First-principles data

According to LAK ΔSCF on r²SCAN geometries, a Ga atom (neighbours O at 1.81, 1.84 and 1.84 Å; H at 1.65 Å; nearest metal In at 2.97 Å; 1.65 Å from the defect) at an O vacancy holding one H (charge +1; as H on metal; the missing O was bonded to 1 Ga and 3 Zn; nearest metals Ga at 1.7 Å, Zn at 2.0 Å, Zn at 2.3 Å, Zn at 2.6 Å and Ga at 3.8 Å) in low-density amorphous InGaZnO4 (4.75 g/cm³) (remark: not checked against measurements; a learned potential made the glass; without the cell's charged background, about 0.2 eV higher per unit of positive charge) has an E_B(Ga 2p) − ⟨E_B(Ga 2p, defect-free film)⟩ of 0.38 eV.
At the HSE06 hybrid DFT level, an As atom occupying an O lattice site in monoclinic HfO2 (0 charge state, spin-1/2, at the O site with 3 Hf neighbors at an average distance of 2.08 Å, near-C1 symmetry) (remark: this charge is never the stable one) shows a net spin magnetization summed over all As sites of 0.57 electrons, a net spin magnetization summed over all Hf sites of 0.11 electrons and a net spin magnetization summed over all O sites of 0.32 electrons.
At the PBEsol ΔSCF on r²SCAN+rVV10 geometries level, a Cl atom (in AlCl2; bonded to Al) of reacted AlCl3 (split into AlCl2 (on O) and Cl (on Si)) on SiO2 (amorphous, dried, strained and exposed Si, free OH: 1.4/nm²) (areal coverage of 0.69 per square nanometer) (remark: not checked against measurements; one small patch, and a learned potential made the glass; the surface is metastable, as it has a lower form; other products may be lower) shows a Cl 2p3/2 core-level shift with respect to Al-bound Cl in gaseous AlCl3 of -1.80 eV.
At the r²SCAN+rVV10 level, the reaction TiI4 → TiI3* + I* on bare (0001) face of ruthenium (1.01 nm² supercell) shows a lower bound on the imaginary frequency of the transition state of 20 1/cm and a zero-point energy of the transition state less that of the separated reactants of 0.00 eV.
At the PBEsol ΔSCF on r²SCAN+rVV10 geometries level, a C atom (bonded to 3 H and C; one of 3 alike) of intact adsorbed AlEt3 on adsorbate-free Mo (110) facet (areal coverage of 0.89 per square nanometer) (remark: not checked against measurements; at best metastable, as a reacted form is lower) shows a core-level C 1s binding-energy shift (relative to C bonded to 3 H and C in gaseous AlEt3, after adding the adsorbate-free surface's work function) of -1.08 eV.